OH-terminated α-cristobalite SiO2(101) with 4.9 single Si-OH groups per nm², band of the Si-O stretch of OH bonded to Si (mixed with the motion of the slab's own bonds; bend of OH bonded to Si; 7 modes per cell) at the reacting site before the step Hf-O-H* + HfCl4 → Hf-O-HfCl3* + HCl (earlier: HfCl4 binds at O-H and loses Cl as HCl, then H2O replaces the grafted group's Cl with OH, releasing HCl (three times)), slab model with a cell area of 1.6 nm² / r²SCAN+rVV10 (remark: such values missed their lab check in r2SCAN+rVV10) / ω_harm (intensity-weighted mean): 937 1/cm / harmonic frequency with H replaced by D: 926 1/cm